Computed values

amorphous Ta3N5 network, one He atom by transition-state theory on PBE0-D3(BJ) on r2SCAN+rVV10 geometries (remark: not checked against measurements; a learned potential made the glass; uncertain by an order of magnitude or more; a real film may be far more permeable) -> log₁₀[P/(mol m⁻¹ s⁻¹ Pa⁻¹)] for the dilute gas at 25 °C, 5-cell median -43.1, log₁₀[P/(mol m⁻¹ s⁻¹ Pa⁻¹)] for the dilute gas at 200 °C, 5-cell median -32.1, log₁₀[P/(mol m⁻¹ s⁻¹ Pa⁻¹)] for the dilute gas at 400 °C, 5-cell median -26.6
amorphous SnO2 network, one Ne atom by transition-state theory on PBE0-D3(BJ) on r2SCAN+rVV10 geometries (remark: not checked against measurements; a learned potential made the glass; uncertain by an order of magnitude or more; a real film may be far more permeable) -> log₁₀[P/(mol m⁻¹ s⁻¹ Pa⁻¹)] for the dilute gas at 25 °C, 5-cell median -62.5, log₁₀[P/(mol m⁻¹ s⁻¹ Pa⁻¹)] for the dilute gas at 200 °C, 5-cell median -44.6, log₁₀[P/(mol m⁻¹ s⁻¹ Pa⁻¹)] for the dilute gas at 400 °C, 5-cell median -35.6
amorphous As2Se3 network, one CO molecule by transition-state theory on r2SCAN on r2SCAN+rVV10 geometries (remark: not checked against measurements; a learned potential made the glass; uncertain by an order of magnitude or more; a real film may be far more permeable; in some cells a lower path may be missing, or one of the path's saddles is unconfirmed, so the barrier may be too low) -> log₁₀[P/(mol m⁻¹ s⁻¹ Pa⁻¹)] for the dilute gas at 25 °C, 5-cell median -34.6, log₁₀[P/(mol m⁻¹ s⁻¹ Pa⁻¹)] for the dilute gas at 200 °C, 5-cell median -27.5, log₁₀[P/(mol m⁻¹ s⁻¹ Pa⁻¹)] for the dilute gas at 400 °C, 5-cell median -23.7
amorphous Sc2O3, one triplet O2 molecule, at one cell's bottleneck, in a ring of 4 Sc and 4 O atoms, centred 1.84 Å from the nearest atom of the undisturbed glass, closest contact O to O 2.08 Å by transition-state theory on r2SCAN+rVV10 (remark: not checked against measurements; a learned potential made the glass; bonds of the glass change; the search can miss sites where the gas takes an electron or reacts; for the intact gas, which may also react with the glass; the gas is partly an ion, which semilocal DFT favours; some of the gas's spin passes to the glass; a lower path may be missing; uncertain by an order of magnitude or more; a real film may be far more permeable) -> log₁₀[P/(mol m⁻¹ s⁻¹ Pa⁻¹)] (that cell, dilute gas, 25 °C) -86.9, log₁₀[P/(mol m⁻¹ s⁻¹ Pa⁻¹)] (that cell, dilute gas, 200 °C) -60.8, log₁₀[P/(mol m⁻¹ s⁻¹ Pa⁻¹)] (that cell, dilute gas, 400 °C) -47.5
amorphous GeSe2 network, one HF molecule, at the migration bottleneck of one glass model, centred 2.07 Å from the nearest atom before gas insertion, tightest contact 2.05 Å from guest H to host Se by transition-state theory on r2SCAN+rVV10 (remark: not checked against measurements; a learned potential made the glass; may hold only below about 10^4 Pa; a lower path may be missing; uncertain by an order of magnitude or more; a real film may be far more permeable) -> log₁₀[P/(mol m⁻¹ s⁻¹ Pa⁻¹)] (that cell, dilute gas, 25 °C) -17.6
amorphous Hf2Si2O5N2, one triplet O2 molecule by transition-state theory on rev-vdW-DF2 on r2SCAN+rVV10 geometries (remark: not checked against measurements; a learned potential made the glass; the search can miss sites where the gas takes an electron or reacts; for the intact gas, which may also react with the glass; may be too low, as a cell with no path isn't counted; uncertain by an order of magnitude or more; a real film may be far more permeable; in some cells what the saddle joins is unconfirmed, or the gas is partly an ion, which semilocal DFT favours, or some of the gas's spin passes to the glass, or the top is approximate, as no saddle converged) -> log₁₀[P/(mol m⁻¹ s⁻¹ Pa⁻¹)] for the dilute gas at 25 °C, 4-cell median -55.4, log₁₀[P/(mol m⁻¹ s⁻¹ Pa⁻¹)] for the dilute gas at 200 °C, 4-cell median -40.8, log₁₀[P/(mol m⁻¹ s⁻¹ Pa⁻¹)] for the dilute gas at 400 °C, 4-cell median -33.4, log₁₀[P/(mol m⁻¹ s⁻¹ Pa⁻¹)] for the dilute gas at 900 °C, 4-cell median -25.7
amorphous TiSi2O6, one NO molecule by transition-state theory on PBE0-D3(BJ) on r2SCAN+rVV10 geometries (remark: not checked against measurements; a learned potential made the glass; the search can miss sites where the gas takes an electron or reacts; may hold only below about 10^5 Pa; uncertain by an order of magnitude or more; a real film may be far more permeable; in some cells the top is approximate, as no saddle converged) -> log₁₀[P/(mol m⁻¹ s⁻¹ Pa⁻¹)] for the dilute gas at 25 °C, 5-cell median -31.6
amorphous La2Si2O7 network, one H2O molecule by transition-state theory on rev-vdW-DF2 on r2SCAN+rVV10 geometries (remark: not checked against measurements; a learned potential made the glass; for the intact gas, which may also react with the glass; uncertain by an order of magnitude or more; a real film may be far more permeable; in some cells what the saddle joins is unconfirmed, or the barrier is only a lower bound for its path, or a lower path may be missing) -> log₁₀[P/(mol m⁻¹ s⁻¹ Pa⁻¹)] for the dilute gas at 200 °C, 5-cell median -26.5, log₁₀[P/(mol m⁻¹ s⁻¹ Pa⁻¹)] for the dilute gas at 400 °C, 5-cell median -23.6, log₁₀[P/(mol m⁻¹ s⁻¹ Pa⁻¹)] for the dilute gas at 900 °C, 5-cell median -20.5